1. Pd2Co3Pt2Ni (I-4m2, tetragonal), ε_biax = -1.5% in the (100) plane: DFT-r2SCAN spin polarisation near the Fermi level -65.66 %, largest spin moment on one atom 2.232 μB, mean in-plane stress, positive in tension -3.636 GPa
2. Ba3Ta2CrO9 (P-3m1, trigonal): DFT-PBEsol transverse speed of sound in a polycrystal 3.564 km/s, elastic Debye temperature 501.3 K
3. Mo4ReS9Te (Cm, monoclinic): r²SCAN+D3(BJ) (remark: doubtful: it includes the strain energy of another functional's geometry) formation energy -0.82 eV per atom
4. Au5In2Bi2 (P-3m1, trigonal), cell parameters taken from Au5In2Sb2: DFT-PBEsol mean distance to the nearest neighbour 2.787 Å, mean distance from the Bi site to its 6 nearest neighbours 2.888 Å
5. WRh (Amm2, orthorhombic): DFT-HSE06 theoretical band gap 0.00 eV [experimental value: WRh (phase not stated): band gap 0 eV (a metal, no gap)]
6. CaBeSe2 (I-42d): BEEF-vdW hole mass (harmonic mean over directions) 0.496 m_e
7. C17H10FN3O2 (P-1, triclinic), P = 3 GPa: PET-OMat-S+D3(BJ) (machine-learned potential) lowest optical phonon at the zone centre (negative if imaginary) 42.35 cm⁻¹
8. Cs2KAg3O6 (C2/m): BLYP+D3 (remark: doubtful) mean electron effective mass 1.16 electron masses